Simulation summary

Within the Boltzmann equation for a metal (on r²SCAN's electron-phonon coupling, with PBEsol's spin-orbit correction), 1T-TiTe₂ in P3̄m1 is found to have a mean free path of electrons at 300 K in r2SCAN, with any correction for spin-orbit coupling of 4.0 nm, a phonon-limited resistivity at 300 K in r2SCAN, with any correction for spin-orbit coupling of 93.20 μΩ cm, a resistivity at 300 K of a square wire 8 nm wide in r2SCAN, with any correction for spin-orbit coupling of 88.3 μΩ cm, a Drude lifetime of the electrons at 300 K in r2SCAN, with any correction for spin-orbit coupling of 10.4 fs, a ratio of the highest to the lowest resistivity by direction of 10.04 and a phonon-limited resistivity at 300 K along the best direction of 65.23 μΩ cm.